{"compound": "cubic potassium tantalum telluride K3TaTe4", "space_group": "I-43m", "method": "PET-OMat-S (machine-learned potential)", "volume [A^3/atom]": 40.4}
{"compound": "monoclinic GeSi3", "space_group": "P2/m", "method": "DFT (PBEsol)", "volume [A^3/atom]": 20.6}
{"compound": "tetragonal yttrium platinum phosphide YPt3P", "space_group": "P4mm", "system": "under biaxial strain of -3% in the (001) plane", "method": "DFT (r2SCAN)", "volume [A^3/atom]": 16.7}
{"compound": "hexagonal dimanganese nitride", "space_group": "P6_3/mmc", "method": "PET-OMat-S (machine-learned potential)", "volume [A^3/atom]": 8.8}